Computed values

bixbyite In2O3 (space group Ia-3), Al on In's site next to Al on In's site, charge +1, spin 1/2, on the In site with 6 O at a mean 2.18 Å and the In site with 6 O at a mean 2.19 Å, about C1 symmetry, nucleus: In with 6 O at 2.11 to 2.32 Å, 2.32 Å from the atom with the most spin
functional: r2SCAN on HSE06 geometries
indium-115 quadrupole coupling constant eQV_zz/h: -151 MHz
net unpaired spin inside the atomic Voronoi polyhedron: -0.007 electrons